According to DFT-PBEsol, a single Ir atom adsorbed at the B step edge (triangular microfacet) of Rh(111) (remark: the adatom is metastable, as it's lower once it enters or rearranges the surface) has a distance to the nearest Rh atom (at the step's foot) of 2.49 Å, a Bader charge (at the step's foot) of -0.15 e and a magnitude of its Hirshfeld spin moment (at the step's foot) of 0.00 μB.